DFT results

[DFT-r2SCAN] an O vacancy with added N near the interface of amorphous Al2O3 on amorphous InGaZnO4, 6.4 Å into the amorphous InGaZnO4 from interface 1 (remark: one site in one model; the defect moves or rebonds away from this site; a lower structure may be missing; the passivant doesn't stay bonded at the defect; includes a wider rearrangement of the stack; an unsure charge correction; its depth differs with its charge; not checked against measurements): binding energy (positive if bound) relative to a free N atom (Fermi level at the VBM of amorphous InGaZnO4) = 4.52 eV
[HISS] N-decorated O vacancy near the interface of amorphous SiO2 on amorphous InGaZnO4, 3.3 Å from interface 1 on the amorphous InGaZnO4 side (remark: one site in one model; includes a wider rearrangement of the stack; a lower structure may be missing; the passivant doesn't stay bonded at the defect; an unsure charge correction; not checked against measurements): binding energy (positive if bound) relative to a free N atom (Fermi level at the VBM of amorphous InGaZnO4) = 11.27 eV, binding energy (positive if bound) relative to a free N atom (Fermi level at mid-gap of amorphous InGaZnO4) = 5.94 eV